Calculated properties

monoclinic K2SrPaS4 (space group P2/m, No. 10) was studied in r2SCAN+rVV10, where its closest Pa–S contact distance equals 2.71 Å, its closest Sr–S contact distance equals 2.96 Å and its closest K–S contact distance equals 3.12 Å.
Within r2SCAN, tetragonal Nb6FeRh (space group I4/mmm, No. 139) is found to have a DOS at EF of 0.83 per eV per atom.
Within r2SCAN, Ba2ScPd3As4 (space group P-4m2) is found to have an interband contribution to ε2 at 0.5 eV of 55, an interband contribution to ε2 at 0.75 eV of 20, an interband contribution to ε2 at 1 eV of 11, an interband contribution to ε2 at 1.25 eV of 8.6, an interband contribution to ε2 at 1.5 eV of 7.2 and an interband contribution to ε2 at 2 eV of 8.5.
orthorhombic V12CuGa3 (space group Pmmm, No. 47) was studied in r2SCAN, where its dNN(V–V) equals 2.32 Å, its closest V–Cu contact distance equals 2.65 Å and its closest V–Ga contact distance equals 2.66 Å.
rhombohedral Mg2SbS (space group R-3m, No. 166) was studied in r2SCAN, where its lightness (L*) equals 74, its a* (CIELAB colour) equals -1, its CIELAB yellow-blue coordinate b* equals 16 and its C* equals 16.
tetragonal Pd6CuSb (space group P4/mmm, No. 123) was studied in r2SCAN, where its interband contribution to ε2 at 0.5 eV equals 111, its interband contribution to ε2 at 0.75 eV equals 62, its interband contribution to ε2 at 1 eV equals 40, its interband contribution to ε2 at 1.25 eV equals 30, its interband contribution to ε2 at 1.5 eV equals 28 and its interband contribution to ε2 at 2 eV equals 23.
Within r2SCAN+rVV10, rhombohedral Ag2TeBr6 (space group R-3, No. 148) is found to have a m*_DOS (electrons) of 7.3 m0, a 300 K effective density of conduction-band states NC of 4.9e+20 cm^-3, an E_CB2 − E_CB1 of 0.03 eV, a hole effective mass mh* of 2.6 m0, a valence band DOS mass of 8.3 m0 and an effective density of states at the valence band edge at 300 K of 6e+20 cm^-3.
Within r2SCAN+U+rVV10, monoclinic RbAgFe2Cl8 (space group C2/m, No. 12) is found to have a hole eff. mass (b direction) of 8.5 m0, a mh* normal to the bc plane of 16 m0 and an effective hole mass along the crystallographic c axis of 23 m0.
Within r2SCAN+SOC, tetragonal Ac2ReO5 (space group I4/m, No. 87) is found to have a spin-splitting energy ΔE (VB) of 0.00 meV, a k-linear spin-splitting coefficient of the valence band of 0.00 eV Å, a conduction-band spin splitting Δc of 0.00 meV and a linear spin-splitting coefficient of the conduction band of 0.00 eV Å.
Within r2SCAN, orthorhombic LaNiNb2N4 (space group Cmcm, No. 63) is found to have a magnitude of CQ(Ni) of 21.9 MHz, a highest NQR transition frequency for Ni of 11.8 MHz, an EFG Vzz (Nb) of -5.63 ×10²¹ V/m², an EFG asymmetry parameter η at the Nb site of 0.41, a magnitude of CQ(Nb) of 43.6 MHz and a highest NQR transition frequency for Nb of 7.16 MHz.
cubic MoFe2 (space group Fd-3m, No. 227) was studied in r2SCAN, where its atomic volume equals 13 A^3/atom.
The 99Ru Mössbauer spectrum of Ac2CdRuO6 (space group P21/c) was studied in r2SCAN, where its isomer shift at Ru nuclei with respect to a metallic Ru absorber equals -0.29 mm/s, its electric quadrupole interaction parameter eQV_zz for ruthenium equals 1.32 mm/s, its EFG Vzz (Ru) equals 17.0 ×10²¹ V/m² and its EFG asymmetry parameter η at the Ru site equals 0.67.
Within r2SCAN, Sc2ZrCo (space group Pnma) is found to have a reflectance at a wavelength of 450 nm of 53 %, a reflectance at a wavelength of 550 nm of 54 %, a reflectance at a wavelength of 633 nm of 56 % and a reflectance at a wavelength of 650 nm of 56 %.
Y3Zn3Al (space group C2/m) was studied in r2SCAN, where its closest Zn–Al contact distance equals 2.53 Å, its dNN(Zn–Zn) equals 2.57 Å and its closest Y–Zn contact distance equals 3.03 Å.
Within r2SCAN, Y2UPuO8 (space group Pmmm) is found to have a net magnetization of 0.31 T.
Within r2SCAN, tetragonal Ti2TaGe (space group P4/mmm, No. 123) is found to have a second-order elastic constant C11 of 180 GPa, a second-order elastic constant C12 of 163 GPa, a second-order elastic constant C13 of 103 GPa, a second-order elastic constant C33 of 254 GPa, a second-order elastic constant C44 of 89.6 GPa and a second-order elastic constant C66 of 59.9 GPa.